DFT results

* silver copper aluminum sulfide (AgCuAl2S4) [#82]: r2SCAN total magnetic moment per atom 0.00 Bohr magnetons per atom
* YCoZn4 intermetallic [#187]: r2SCAN total magnetic moment per atom 0.00 Bohr magnetons per atom
* GeP [#225]: r2SCAN+rVV10 total magnetic moment per atom 0.00 Bohr magnetons per atom
* copper hafnium oxide (Cu2HfO3) [#15]: r2SCAN total magnetic moment per atom 0.00 Bohr magnetons per atom
* Mo3BN5 [#1]: r2SCAN (remark: the magnetic order is undecided) total magnetic moment per atom 0.04 Bohr magnetons per atom
* BaB2O4 [R-3c]: r2SCAN+rVV10 total magnetic moment per atom 0.00 Bohr magnetons per atom
* lutetium gallium oxide (LuGa3O6) [#146]: r2SCAN total magnetic moment per atom 0.00 Bohr magnetons per atom
* Zn3HfPN5 [#14]: r2SCAN+rVV10 total magnetic moment per atom 0.00 Bohr magnetons per atom
* Sr2VO4F [Pbcm]: r2SCAN total magnetic moment per atom 0.00 Bohr magnetons per atom
* potassium beryllium phosphide (KBe4P3) [#123]: r2SCAN total magnetic moment per atom 0.00 Bohr magnetons per atom
* lithium vanadium tungsten oxide (LiVWO6) [#2]: r2SCAN+rVV10 total magnetic moment per atom 0.00 Bohr magnetons per atom
* Sn2SbO6 [#14]: r2SCAN+rVV10 total magnetic moment per atom 0.00 Bohr magnetons per atom
* LiBaLaTeS2 [#62]: r2SCAN total magnetic moment per atom 0.00 Bohr magnetons per atom
* ruthenium phosphide (Ru3P4) [#15]: r2SCAN+rVV10 total magnetic moment per atom 0.00 Bohr magnetons per atom
* Mn3ZrS5 [P2/c]: r2SCAN+rVV10 total magnetic moment per atom 0.00 Bohr magnetons per atom
* Mn4Rh3Pt intermetallic [#139]: r2SCAN (remark: the magnetic order is undecided) total magnetic moment per atom 0.00 Bohr magnetons per atom